1. a-InGaZnO4 (cooling rate 270 K/ps), O atom (bonded to 1 In and 2 Ga; 3.01 Å from the defect) at interstitial H (charge -1; as a hydroxyl; nearest metals Zn at 2.6 Å, In at 2.6 Å, In at 2.7 Å, Ga at 3.0 Å and In at 3.4 Å): r²SCAN (remark: not checked against measurements; a learned potential made the glass; metals trap two of the electrons, and in HSE06 such forms are almost never as stable as charge +1; without the cell's charged background, about 0.2 eV higher per unit of positive charge; with the core hole its sign may differ) initial-state O 1s core-level binding energy shift relative to the O average in the defect-free film 0.00 eV, initial-state contribution to the O 1s binding energy shift, referenced to the same atom with no defect present 0.03 eV